DFT results

CoNiB2 (No. 31) by PBE => length of lattice vector a 2.984 Å, b 5.432 Å, c 3.915 Å, mass density 7.286 g/cm3, average nearest-neighbor distance 1.955 Å, minimum first-shell coordination distance d_min of Co 2.092 Å